DFT results

According to AM05, a substitutional Mn impurity at the Ru site (Mn_Ru) in B2 TiRu (No. 221) (1 of 16 replaced) (remark: doubtful: it includes the strain energy of another functional's geometry) has a ΔE_sub of 0.74 eV. According to r2SCAN+SOC, a substitutional In impurity at the Pb site (In_Pb) in La₃PbC (No. 166) (1 of 7 replaced) (remark: doubtful: it includes the strain energy of another functional's geometry) has a ΔE_sub of 0.48 eV. According to r2SCAN meta-GGA, a neutral Ga interstitial (Gaᵢ) in Y₂Pt₃PdGa₂ (No. 156) (32 atoms per supercell, pure elements as reference) has an energy of formation of 0.15 eV. At the DFT (PBEsol) level, Zr2TiIr2In3 (Amm2) shows a θD from elastic constants of 301.9 K. According to r2SCAN meta-GGA, a neutral La vacancy (V_La) (site 1 of 2) in La₂YLuO₆ (No. 146) (30-atom supercell) has a net magnetic moment of the simulation cell (spin only) of 3 μB and a highest spin moment of any atom of 0.473 μB. At the r2SCAN meta-GGA level, LiHg₁₁Se₆Te₆ (No. 8) (closely spaced impurity pair) shows a binding energy Eb of the defect pair (negative for attraction) of 0.340 eV. According to HSE06 hybrid DFT, LiC₂HO₂ (010) (No. 2) (14.1 Å slab) has a calculated electronic band gap of 4.56 eV. At the HISS level, Ni₃Cu (010) (No. 12) (7.4 Å slab) shows a calculated electronic band gap of 0.00 eV. At the HSE06 hybrid DFT level, V substituting for Cu in Cu (Fm-3m) (3.7% V) shows an average DOS within approximately ±0.4 eV of the Fermi level of 0.279 states/eV per atom, a spin polarization near the Fermi level of 2.76 %, a net magnetic moment of the simulation cell (spin only) of 3.098 μB and a highest spin moment of any atom of 2.456 μB. At the HSE06 hybrid DFT level, a neutral Ba vacancy in Ba2CaIn2Sb4 (C2/m) (36-atom cell) shows an average DOS within approximately ±0.4 eV of the Fermi level of 0.157 states/eV per atom. At the HSE06 hybrid DFT level, a substitutional Cr impurity at the Mn site (Cr_Mn) in MnBiVO₅ (No. 1) (1 of 4 replaced) shows an a of 5.327 angstrom, a unit cell dimension b of 6.909 angstrom, a c-axis length of 7.010 angstrom, a doped-site bond distance d_avg, averaged over the 6 nearest neighbours of 2.003 angstrom and a ΔV/V (per-atom volumes) of -2.248 %. At the HISS level, a neutral Ge vacancy in Ti3Pt3GeSi2 (Imm2) (36-atom cell) (remark: doubtful) shows a net magnetic moment of the simulation cell (spin only) of 2 μB. According to rMS-RPBEl, NbW (010) (No. 65) (11.3 Å slab) has a workfunction of 4.49 eV. According to HSE06 hybrid DFT, PbGe₃Se₃Te (No. 8) (remark: doubtful: the cells may differ in a second way, such as a distortion that only some of them made, so their differences needn't come from the stated change) has a calculated electronic band gap of 0.51 eV. At the HSE06 hybrid DFT level, neutral Ti on the Ru site (Ti_Ru) in Ti₂RuPt₅ (No. 55) (32-atom supercell) shows an average DOS within approximately ±0.4 eV of the Fermi level of 0.415 states/eV per atom. According to r2SCAN+rVV10, FeCo₃Ge (No. 63) has an average DOS within approximately ±0.2 eV of the Fermi level of 0.533 states/eV per atom, a spin polarization near the Fermi level of -37.30 % and a highest spin moment of any atom of 3.045 μB.